Computed values

Compound  Space group  System  Theory  Remark  Result
a-MgSiO3  -  one H2 molecule  rev-vdW-DF2 on r²SCAN+rVV10 geometries  not checked against measurements; a learned potential made the glass; in some cells counted from a lower form of the glass, or a lower path may be missing  overall permeation barrier along the optimal minimum-energy path (MEP) through the glass, referenced to the isolated gas species (5-cell median) 1.36 eV; diffusion energy barrier ΔE_diff (top of the easiest pathway through the glass, with the lowest-energy site as zero), median value for 5 cells 1.42 eV
α-Si3N4  P31c  interstitial Fe  DFT (r2SCAN)  -  net atomic charge of Fe from Bader analysis, defect charge state +2 1.30 e; net atomic charge of Fe from Bader analysis, defect charge state +1 0.80 e; net atomic charge of Fe from Bader analysis, defect charge state 0 0.31 e; net atomic charge of Fe from Bader analysis, defect charge state -2 -0.80 e; net atomic charge of Fe from Bader analysis, defect charge state -3 -0.61 e; net atomic charge of Fe from Bader analysis, defect charge state -4 -0.95 e
InGaZnO4 in a low-density amorphous state at 4.75 g/cm³  -  O atom (bonded to 1 In, 1 Ga and 1 Zn; 2.89 Å from the defect) at interstitial H (charge -1; as H on metal; nearest metals Ga at 1.7 Å, Zn at 1.8 Å, Ga at 3.1 Å, In at 3.4 Å and In at 3.5 Å)  LAK on r²SCAN geometries  such values missed their lab check; a learned potential made the glass; usually not the lowest form at this charge  ¹⁷O NMR quadrupolar coupling parameter C_Q 4.47 MHz
free-standing (110) film of 10 cation layers cut from zinc blende (F-43m) AlN  -  indexed on a 4.4 × 4.4 × 4.4 Å cell, 2×2 cell, with 5 H2O taken up on each face per 54 Å² cell  r²SCAN+rVV10  not checked against measurements  total energy referenced to the bulk P63mc wurtzite crystal and isolated H2O molecules (T = 0 K) -224.3 meV per cation; energy of the crystal that it was cut from relative to the bulk wurtzite (P63mc) phase 47.6 meV per cation